Calculated properties

Crystal & Symmetry & Case & Method & Result \\
\hline
TaNb2N3 & P-3m1 & Zr substituting for Nb (site 1 of 2), 1 in 16 & HSE06 & density of states within about 0.4 eV of the Fermi level 0.165 states/eV per atom \\
In$_2$Au$_4$Pd & Cmmm & - & HSE06 & density of states within about 0.4 eV of the Fermi level 0.310 states/eV per atom \\
Fe$_2$ScBa$_3$O$_9$ & P$\bar{3}$m1 & neutral Fe vacancy defect, 30-atom supercell & r2SCAN+rVV10 & density of states within about 0.4 eV of the Fermi level 0.233 states/eV per atom; spin polarisation near the Fermi level -81.56 %; net spin moment of the cell 12 μB; largest spin moment on one atom 2.402 μB \\
Nb$_2$TiPtS$_8$ & P3m1 & neutral antisite Pt on the S sublattice (site 5 of 8), 36-atom supercell & r2SCAN+D3(BJ) & density of states within about 0.4 eV of the Fermi level 0.391 states/eV per atom \\